First-principles data

When the point defect Zn_Ag in AgZrHf [#129] (1 in 8) is calculated with r2SCAN+SOC, the density of states within about 0.4 eV of the Fermi level is 0.878 states/eV per atom. We ran DFT-PBEsol on the point defect Na_Cs in WCs₂ClBr₅ [#107] (1 in 8) and found that its density of states within about 0.4 eV of the Fermi level is 0.803 states/eV per atom. We ran DFT-r2SCAN on the neutral point defect Vac_Nb (14-fold site) in ZnRu₅Nb₄ [#123] (40-atom cell) and found that its density of states within about 0.4 eV of the Fermi level is 0.761 states/eV per atom. We ran DFT (LDA) on TiZrHf₂Se₈ [#12] and found that its density of states within about 0.4 eV of the Fermi level is 0.188 states/eV per atom. When Ru substituting for Co in Mn2CoGe [F-43m] (1 in 8) is calculated with DFT-PBEsol (remark: doubtful), the density of states within about 0.4 eV of the Fermi level is 0.727 states/eV per atom, the spin polarisation near the Fermi level is 64.51 %, the net spin moment of the cell is 23.01 μB and the largest spin moment on one atom is 2.654 μB. When Br substituting for S in 1T-VS2 [P-3m1] (1 in 18) is calculated with rVV10, the density of states within about 0.4 eV of the Fermi level is 0.649 states/eV per atom, the spin polarisation near the Fermi level is 10.77 %, the net spin moment of the cell is 2.507 μB and the largest spin moment on one atom is 0.553 μB. We ran HISS on Ge substituting for Ga in Pt2AgGa [P4/mmm] (1 in 8) and found that its density of states within about 0.4 eV of the Fermi level is 0.196 states/eV per atom. When a neutral Si-on-Ni antisite (13-fold site) in Ni2Si [Pmmn] (36-atom cell) is calculated with HSE03, the density of states within about 0.4 eV of the Fermi level is 0.242 states/eV per atom.